Computed values

Na single atom on free-standing 1L 1H-MoS2 with three S column vacancies about one ring / r²SCAN+rVV10 (remark: this method missed its lab check) / binding strength at the deepest site, measured from the isolated atom (positive if bound) 2.97 eV / transition-state energy for penetration relative to the free atom 1.21 eV / energy of the Na atom at its global minimum site, bulk Na as reference -1.84 eV / energy relative to bulk Na at the transition state for passing through 2.35 eV / energy change from an adatom on the pristine sheet to the most stable site -1.47 eV / energy at the through-sheet saddle point with respect to an adatom on the defect-free sheet 2.71 eV
MgO (space group Fm-3m), C on Mg's site, charge -2, 2 unpaired electrons, C relaxed off the site, like an interstitial beside a vacancy, no free-carrier scattering / PBEsol (partly with r²SCAN force constants) + T-matrix and Boltzmann transport (remark: the same calculation in r2SCAN missed its lab check on dopants that give free carriers; the defect's scattering is probably a little low; leaves out scattering by the defect's spin or reorientation) / defect density required to reduce the lattice thermal conductivity by 10% at 300 K 1.2e+19 cm^-3 / defect density required to reduce the lattice thermal conductivity by 50% at 300 K 1.5e+20 cm^-3
single gas-phase pair of neutral Ge and Xe atoms, lowest electronic state obtained, classical binary collision, repulsive part of the potential only, xenon on germanium at rest, incident energy in the lab frame / scalar-relativistic r²SCAN (remark: not checked against measurements) / nuclear stopping cross section at 281 eV 653 eV Å² / nuclear stopping cross section at 842 eV 1190 eV Å² / nuclear stopping cross section at 2808 eV 2200 eV Å² / nuclear stopping cross section at 8423 eV 3440 eV Å²
interstitial Sb atom in porous organosilicate glass (SiCOH) with two methyls per three Si atoms, defect charge 0, energetically preferred site of each cell, arithmetic mean over cells / HSE06 on r²SCAN geometries (remark: not checked against measurements; the glass is a bond-switching model) / E_sol vs. isolated Sb atom -0.36 eV
B-doped (21-31) twin boundary in hcp Ru, solute in interstitial positions, 1.07 per nm² of boundary area / LAK + Landauer transport (remark: the same calculation in r2SCAN missed its lab check on pure metals' clean boundaries; may not be converged) / solute contribution to the specific grain boundary resistance -0.018 fΩ m² / specific resistance 0.761 fΩ m² / electron reflection coefficient R (mean) 53.6 % / G/A (Landauer) 0.7049 ×10¹⁵ S/m²
fluorinated α-Al2O3(0001), with 15.3 bridging F per nm², etch step *AlF3 + HCl(g) → *AlF3-Cl + H (on 1 O) (HCl splitting its H-Cl bond), 1.37 nm^2 surface supercell / RPBE//r²SCAN+rVV10 (remark: not checked against measurements; a lower path may exist; a surface atom is also pulled from its site; the reacting atom has left the lattice) / energy barrier for the back reaction 4.54 eV
single gas-phase pair of neutral Na and Zr atoms, lowest electronic state found, relative to the separated-atom limit / scalar-relativistic CCSD(T) (remark: not checked against measurements; less sure, as one determinant describes the pair poorly) / potential energy of interaction with the atoms 1.8 Å apart 4.338 eV / potential energy of interaction with the atoms 2 Å apart 2.216 eV / potential energy of interaction with the atoms 2.2 Å apart 1.072 eV / potential energy of interaction with the atoms 2.4 Å apart 0.404 eV / potential energy of interaction with the atoms 2.6 Å apart 0.027 eV / potential energy of interaction with the atoms 2.8 Å apart -0.152 eV
4H-silicon carbide, yttrium substitutional on carbon (YC), 4H phase, Y displaced from the quasi-cubic C site into an interstitial-vacancy-like geometry, +3 charge state, without phonon-electron scattering, isotropic average / PBEsol (partly with r²SCAN force constants) + T-matrix and Boltzmann transport (remark: the same calculation in r2SCAN missed its lab check on dopants that give free carriers; the defect's scattering is probably a little low; from a small supercell, whose images affect the defect strongly; sensitive to a small gap between the defect's levels) / defect density required to reduce the lattice thermal conductivity by 10% at 300 K 1.1e+18 cm^-3 / defect density required to reduce the lattice thermal conductivity by 50% at 300 K 2e+19 cm^-3
molybdenum (110) surface with adsorbed CH, cell cross-section 1.12 nm^2 / RPBE//rev-vdW-DF2 (remark: at best metastable in rev-vdW-DF2; lies above a mixture of thinner and denser layers in rev-vdW-DF2) / E_f per adsorbate at 12.5 nm⁻² (average, referenced to CH4(g) and H2(g)) 1.42 eV
copper (Cu) (space group Fm-3m, no. 225), Ti_Cu–Cl_Cu defect pair, 108-atom host supercell / r2SCAN meta-GGA (remark: not checked against measurements; only an order of magnitude, with no vibrational entropy) / log10 of the equilibrium association constant K = [XY]/([X][Y]) in dilute solution at 100 °C (pair and free-solute concentrations per host atom) 4.4 / log10 of the equilibrium association constant K = [XY]/([X][Y]) in dilute solution at 400 °C (pair and free-solute concentrations per host atom) 2.9
a-InGaZnO (In:Ga:Zn = 1:3:6), O atom (bonded to 1 Ga and 3 Zn at 1.86 to 2.14 Å), sample 1, generated by quenching, no defect introduced / r²SCAN with semicore states (remark: such values missed their lab check; a learned potential made the glass) / electric quadrupole coupling constant C_Q of the O-17 nucleus 2.55 MHz
amorphous InGaZnO4 generated with a cooling rate of 3 K/ps, O atom (bonded to 1 In, 1 Ga and 1 Zn; 2.12 Å from the defect) at an O vacancy (charge +2; the missing O was bonded to 1 Ga and 2 Zn; nearest metals Ga at 2.0 Å, Zn at 2.1 Å, Zn at 2.7 Å, Ga at 3.1 Å and Ga at 3.1 Å) / r2SCAN meta-GGA (remark: such values missed their lab check; a learned potential made the glass; the structure isn't a minimum in HSE06; includes a lasting rearrangement of the glass) / electric quadrupole coupling constant C_Q of the O-17 nucleus 4.83 MHz / EFG tensor asymmetry 0.31
dehydrated amorphous SiO2 with strained, exposed Si sites and 1.4 free OH/nm², C atom (in CH3; bonded to 3 H, and to Si of the surface) of reacted InMe3 (split into C2H6In (on O) and CH3 (on Si)), θ = 0.69 nm⁻² / r²SCAN+rVV10 (remark: one small patch, and a learned potential made the glass; the surface is metastable, as it has a lower form; other products may be lower) / carbon–hydrogen bond length 1.09 Å / C–Si bond length to the surface 1.84 Å / height above the topmost non-hydrogen atom of the adsorbate-free surface 0.1 Å
Pca2_1 ZrO2:(La,Ti) with 6.25% La and 3.12% Ti on the cation sublattice and 1.56% charge-compensating V_O on the O sublattice, zero external stress, single Zr29La2TiO63 SQS cell, concerted ferroelectric switching via tetragonal geometry / DFT-LDA (remark: not checked against measurements) / energy barrier to polarisation reversal, ΔE_b 20.2 meV per formula unit / end-point energy difference of the switching path (final minus initial) at fixed dopant arrangement 3.7 meV per formula unit / c-axis spontaneous polarization, half the polarization change on switching 48.9 μC/cm2
a-InGaZnO (In:Ga:Zn = 10:1:1), In atom (bonded to 5 O; 3.45 Å from the defect) at an O vacancy holding two H (charge 0; as two H on metals; the missing O was bonded to 3 In; nearest metals In at 1.7 Å, In at 2.3 Å, In at 2.3 Å, In at 3.1 Å and In at 3.6 Å) / r2SCAN meta-GGA (remark: such values missed their lab check, which had only other elements; a learned potential made the glass) / ¹¹⁵In quadrupole coupling C_Q (eQV_zz/h) -253 MHz / EFG tensor asymmetry 0.56
Al diffusion along the coincidence interface of Cu(111) with N-terminated TiN(111), matched at 4:3 surface cells, rotated by 30°, TiN strained by -2.4% and -2.4% / r2SCAN meta-GGA (remark: this method missed its lab check; an idealized interface) / energy barrier for migration along [-101] of the pair formed by Al on a Cu site and a Cu vacancy 0.82 eV / energy barrier for migration along [1-21] of the pair formed by Al on a Cu site and a Cu vacancy 0.82 eV
fluorinated rutile GeO2(110), with 5.6 terminal F and 5.6 bridging F per nm², etch step *GeF2 + HCl(g) → *GeF2-Cl + H (on 1 O) (HCl splitting its H-Cl bond), at a site with one Ge that starts bonded to O at 1.84, O at 1.84, O at 1.86, O at 1.86, F at 1.92 and F at 1.92 Å, 1.07 nm² cell / r²SCAN+rVV10 (remark: sensitive to the slab's thickness) / Ge-Cl distance at the transition state (a bond that the reaction forms) 2.48 Å / chlorine–hydrogen separation in the transition state for the bond that breaks 1.78 Å
interstitial N at the coincidence interface of Al3Sc(111) with Ta-terminated WC-type TaN(0001), ground-state solute site, one solute per 0.87 nm² of interface, lattice-matched at 1:4 surface cells with a 0° twist, TaN strained by -1.6% and -1.6% / r2SCAN meta-GGA (remark: an idealized interface, with no sites tried inside the TaN) / shortest N-Al distance from the solute 1.95 Å / shortest N-Sc distance from the solute 2.10 Å / shortest N-Ta distance from the solute 2.15 Å / V_Vor(N solute) 9.2 Å^3
gaseous Si(NMe2)3(NEtMe), name: tris(dimethylamino)(ethylmethylamino)silane / ωB97X-D3(BJ) / net Hirshfeld charge on the Si atom 0.46 e / Hirshfeld charge on each NMe2 ligand -0.12 e / stockholder (Hirshfeld) charge on the ethyl(methyl)amido ligand -0.11 e
dissociation of adsorbed MoO2I2 into MoOI2* and O* on Si-terminated t-MoSi2(112) (tetragonal) / RPBE//rev-vdW-DF2 (remark: this method puts whole depositions too far uphill; the surface itself rearranges) / ΔE_rxn (species adsorbed separately) -0.73 eV
gas-phase reaction Cu(hfac)2(NCMe) → Cu(hfac)2 + MeCN, NCMe: acetonitrile, hfac: hexafluoroacetylacetonato / a collision-limit estimate on ωB97M-V//PBE0-D3(BJ) (remark: not checked against measurements) / maximum possible log10 k∞ at 200 °C, k∞ in s⁻¹ 12.1 / maximum possible log10 k∞ at 300 °C, k∞ in s⁻¹ 13.1
gas-phase HSCH2CH2SH fragmenting into HSCHCH2SH and atomic hydrogen, parent molecule: 1,2-ethanedithiol / r²SCAN-D4//ωB97X-D3(BJ) (remark: not checked against measurements) / bond dissociation energy at 0 K 3.68 eV
an extra Rh atom in amorphous Cu50Zr50, relaxed from the largest voids, mean over sites / r2SCAN meta-GGA (remark: a learned potential made the glass) / net atomic charge of Rh at its resting site from Bader analysis -1.66 e / Rh Bader volume at the local minimum 22.4 Å^3 / atomic magnetic moment of Rh at a local energy minimum 0.0 μB / minimum interatomic distance to Rh at its resting site 2.53 Å
dual cation-doped m-Hf0.5Zr0.5O2 (P21/c) with Ga on 6.25% and Sc on 6.25% of cation sites and charge-compensating vacancies on 3.12% of O sites, cell and ions relaxed to zero stress, single Hf14Zr14Ga2Sc2O62 SQS cell / HSE06 hybrid DFT / mean static dielectric constant at fixed strain 18.1 / smallest eigenvalue of the static ε_r tensor at zero strain change 15.7 / intermediate principal static dielectric constant (strain-clamped) 18.4 / largest eigenvalue of the static dielectric tensor at fixed strain 20.2